{"formula": "K2ThO3", "sg": "C2/c", "case": "(001) surface", "xc": "r2SCAN+rVV10", "surface formation energy [J/m^2]": 0.72}
{"formula": "Sc3AgN", "sg": "I4/mcm, No. 140", "case": "(001) face", "xc": "r2SCAN", "surface formation energy [J/m^2]": 1.42}
{"formula": "TiCu3", "sg": "Pm-3m, No. 221", "case": "(111) face", "xc": "r2SCAN+rVV10", "surface formation energy [J/m^2]": 1.57}
{"formula": "ordered GdGa0.125Al0.875O3", "sg": "P-1, No. 2", "case": "(1-10) face", "xc": "r2SCAN", "surface formation energy [J/m^2]": 1.65}
{"formula": "Mg6Ag3Cd", "sg": "P21/m, No. 11", "case": "(31-1) face", "xc": "r2SCAN", "surface formation energy [J/m^2]": 0.81}
{"formula": "LaCrSb3", "sg": "Pbcm, No. 57", "case": "(010) face", "xc": "r2SCAN+rVV10", "surface formation energy [J/m^2]": 0.92}
{"formula": "Sc5Pd2Ga5", "sg": "Immm", "case": "(031) surface", "xc": "r2SCAN", "remark": "perhaps lowered by a distortion", "surface formation energy [J/m^2]": 1.37}
{"formula": "T′-La2PdO4", "case": "(103) face", "xc": "r2SCAN", "surface formation energy [J/m^2]": 1.03}
{"formula": "V6Si5", "sg": "Ibam, No. 72", "case": "(110) face", "xc": "r2SCAN", "surface formation energy [J/m^2]": 2.40}
{"formula": "CaLa2Te4", "sg": "P2/m", "case": "(111) surface", "xc": "r2SCAN+rVV10", "surface formation energy [J/m^2]": 0.44}
{"formula": "beta′-AgZn", "sg": "Pm-3m, No. 221", "case": "(110) face", "xc": "r2SCAN", "surface formation energy [J/m^2]": 0.99}
{"formula": "NdMn4Si2", "sg": "Cmmm, No. 65", "case": "(010) face", "xc": "r2SCAN", "surface formation energy [J/m^2]": 1.62}
{"formula": "BaPd3Sb", "sg": "Imma", "case": "(031) surface", "xc": "r2SCAN+rVV10", "surface formation energy [J/m^2]": 1.12}
{"formula": "Ba2W2N5", "sg": "C2/m, No. 12", "case": "(111) face", "xc": "r2SCAN", "surface formation energy [J/m^2]": 0.70}
{"formula": "RbNd2CuS4", "sg": "Cmcm", "case": "(001) surface", "xc": "r2SCAN+rVV10", "surface formation energy [J/m^2]": 0.63}
{"formula": "Ge4Se3S", "sg": "P-1", "case": "(001) surface", "xc": "r2SCAN+rVV10", "surface formation energy [J/m^2]": 0.25}
{"formula": "Ta2V3Os", "sg": "P63/mmc, No. 194", "case": "(20-21) face", "xc": "r2SCAN", "surface formation energy [J/m^2]": 3.29}
{"formula": "Ta3In", "sg": "Pm-3n, No. 223", "case": "(310) face", "xc": "r2SCAN", "surface formation energy [J/m^2]": 2.24}
{"formula": "Na2MgBr4", "sg": "Pbam, No. 55", "case": "(001) face", "xc": "r2SCAN+rVV10", "surface formation energy [J/m^2]": 0.32}
{"formula": "Ca3In2O6", "sg": "Pbam, No. 55", "case": "(130) face", "xc": "r2SCAN", "remark": "may be polar", "surface formation energy [J/m^2]": 1.37}
{"formula": "Sc4SiTe3", "sg": "P2/c, No. 13", "case": "(010) face", "xc": "r2SCAN", "surface formation energy [J/m^2]": 0.63}
{"formula": "NbTe2", "sg": "P21/m, No. 11", "case": "(001) face", "xc": "r2SCAN+rVV10", "surface formation energy [J/m^2]": 0.20}
{"formula": "NbGaGe", "sg": "Fdd2", "case": "(100) surface", "xc": "r2SCAN+rVV10", "surface formation energy [J/m^2]": 2.09}
{"formula": "Zr2P3S", "sg": "P4mm, No. 99", "case": "(001) face", "xc": "r2SCAN", "surface formation energy [J/m^2]": 0.58}
{"formula": "SrZnAl", "sg": "Pnma, No. 62", "case": "(101) face", "xc": "r2SCAN", "surface formation energy [J/m^2]": 0.52}
{"formula": "Ba3Y2F12", "sg": "P4/mbm, No. 127", "case": "(111) face", "xc": "r2SCAN", "surface formation energy [J/m^2]": 0.63}
{"formula": "CsMgBr3", "sg": "P63/mmc", "case": "(30-31) surface", "xc": "r2SCAN+rVV10", "surface formation energy [J/m^2]": 0.25}
{"formula": "GdMgNi4", "sg": "F-43m", "case": "(210) surface", "xc": "r2SCAN", "surface formation energy [J/m^2]": 1.87}
{"formula": "K8Ag8Bi7GaCl40", "sg": "P-1, No. 2", "case": "(101) face", "xc": "r2SCAN", "surface formation energy [J/m^2]": 0.13}
{"formula": "TiZn", "sg": "Fd-3m, No. 227", "case": "(311) face", "xc": "r2SCAN", "surface formation energy [J/m^2]": 1.82}
{"formula": "Si2H2S3", "sg": "P-421c", "case": "(212) surface", "xc": "r2SCAN+rVV10", "surface formation energy [J/m^2]": 0.16}
{"formula": "BaV3O8", "sg": "P21/m, No. 11", "case": "(110) face", "xc": "r2SCAN+U+rVV10", "surface formation energy [J/m^2]": 0.82}